DFT-HSE06 predicts that a tantalum-for-hafnium substitution complexed with a calcium-for-hafnium substitution in monoclinic hafnium(IV) oxide (charge 0, spin 1/2, about C1 symmetry, nucleus: O with 1 O at 2.12 Å and 4 Hf at 2.21 to 2.36 Å, 2.12 Å from the atom with the most spin) (remark: this charge is never the stable one) has a net p spin on the atom (in its PAW sphere) of 0.314 electrons.
rev-vdW-DF2 on r2SCAN+rVV10 geometries predicts that the reaction Si-O + NH3 → Si-NH2 + H-O of one molecule with one Si-O bond in SiO2 in a low-density amorphous state (at one 1.63 Å bond picked as typical, with the attacked Si bonded to 4 O, and the leaving O to 2 Si at an angle of 136° to the bond) (remark: not checked against measurements; the glass is a bond-switching model) has an energy of the molecule beside the bond before it reacts (relative to the free gas and the empty glass) of 0.05 eV.